First-principles data

Within harmonic transition-state theory on r2SCAN+rVV10//rev-vdW-DF2, the elementary step (CH₃)₃CNH₂* → CH₃C(CH₂)(CH₃)NH₂* + H* on the Rh(111) surface precovered by 2.5 Me-amd nm⁻² (1.57 nm² cell, Me-amd: N,N'-dimethylacetamidinate) (remark: the same calculation in rev-vdW-DF2 missed its lab check on clean surfaces' barriers; any barrier to entering the layer is left out; the slab's lower magnetic state isn't used; may be too fast, as any rise to the separated fragments isn't counted) is found to have a log10 of the unblocked reaction probability per gas-surface encounter at 300 °C (no blocking by the layer) of -0.1.